* (benzene)(1,3-cyclohexadiene)ruthenium adsorbed on amorphous SiO2 with 4.1 Si-CH3 per nm², coverage 0.69 per nm², intact: ωB97M-V//r2SCAN+rVV10 (remark: not checked against measurements; one small patch, and a learned potential made the glass) energy of adsorption, negative when adsorption is favorable -0.71 eV